## Cd2Hg2S3Se in Pmm2
MS2 results
conduction-band effective mass: 0.05 m_0

## K4ZnP2 in C2221
DFT (LDA) results
conduction-band effective mass: 0.25 m_0